Simulation summary

Formula & Symmetry & Theory & Result \\
\hline
Tl2RuBr6 & P4/mnc & r2SCAN+rVV10 & minimum Ru–Br interatomic distance 2.47 Å; minimum Tl–Br interatomic distance 3.39 Å \\
PdAlF$_6$ (palladium aluminum fluoride) & P-1 & r²SCAN & E$_f$ -2.60 eV per atom \\
Cs2Pb2USe6 & C2/m & r2SCAN+rVV10 & number of electrons in occupied 5p states per Cs atom 6.0; occupied Cs 5p band centre relative to the VBM -8.27 eV; number of electrons in occupied 6s states per Pb atom 1.9; occupied Pb 6s band centre relative to the VBM -6.63 eV; number of electrons in occupied 6p states per Pb atom 1.6; number of electrons in occupied 6d states per U atom 2.9 \\
C$_2$H$_2$N$_4$O$_2$ & P2$_1$/c & r2SCAN+rVV10 & number of electrons in occupied 2p states per N atom 3.0; occupied N 2p band centre relative to the VBM -4.45 eV \\
C$_7$H$_4$AsF$_7$N$_4$S$_3$ & P-1 & r2SCAN + SOC & VB spin splitting 0.00 meV; linear-in-k valence-band spin-splitting parameter 0.00 eV Å; conduction-electron spin splitting 0.00 meV; conduction-band spin-splitting coefficient α 0.00 eV Å \\
Ba$_2$CuHfS$_5$ (barium copper hafnium sulfide) & Cmc2$_1$ & r2SCAN+rVV10 & mean Ba Bader volume 25.1 Å³; mean Cu Bader volume 13.5 Å³; mean Hf Bader volume 12.6 Å³; mean S Bader volume 28.2 Å³ \\
AcV$_3$(BO$_3$)$_4$ & R3 & HSE & calculated band gap 3.01 eV \\
TiNbMo & Fmm2 & r²SCAN & C$_{abs}$/V of a small sphere in water (400–700 nm) 13 μm²/μm³; C$_{abs}$/V of a small sphere in water (700–1350 nm) 3.6 μm²/μm³ \\